Simulation summary

Task: estimate the r2SCAN meta-GGA result for Ge4ZrNbTi2O16 (space group I222).
Answer: highest spin moment of any atom 0.223 μB

Task: estimate the HSE06 hybrid DFT result for ordered MoVSe0.5Te3.5 (space group P3m1).
Answer: highest spin moment of any atom 1.376 μB

Q: What does r2SCAN meta-GGA give for the (010) surface of TiVO4 (space group Pmn21) (7.4 Å film)?
A: The highest spin moment of any atom is 0.857 μB.

Q: What does DFT (PBE) give for SrEuO2 (110) (space group P4/mmm) (5.1 Å film)?
A: The highest spin moment of any atom is 6.462 μB.

Task: estimate the r2SCAN+rVV10 result for RuCo (110) (space group P4/mmm) (3.6 Å film) (remark: doubtful).
Answer: highest spin moment of any atom 1.708 μB

Task: estimate the LAK result for MnO (space group R-3m).
Answer: highest spin moment of any atom 4.468 μB
Experiment gives it an ordered moment of 4.45 μB (AF rB1 (rhombohedrally distorted B1), for Mn).

Q: What does DFT (PBEsol) give for MnSe (space group R-3m)?
A: The highest spin moment of any atom is 4.079 μB.

Task: estimate the r2SCAN+rVV10 result for a nanosheet of CrTiI6 (space group R3) (1 layer).
Answer: highest spin moment of any atom 3.144 μB

Q: What does DFT (PBEsol) give for a vanadium atom occupying a molybdenum lattice site in double perovskite MoZnSr2O6 (space group I4/m) (1 in 4)?
A: The highest spin moment of any atom is 0.082 μB.

Task: estimate the DFT (PBE) result for hcp Gd (0001) (8.7 Å film).
Answer: highest spin moment of any atom 7.046 μB

Task: estimate the DFT (PBEsol) result for YCeNa2Se4 (010) (space group C2/m) (4.2 Å film).
Answer: highest spin moment of any atom 0.971 μB

Task: estimate the DFT (PBE) result for MnCdTe2 (100) (space group Pmn2_1) (4.6 Å film) (remark: not the ground state).
Answer: highest spin moment of any atom 4.210 μB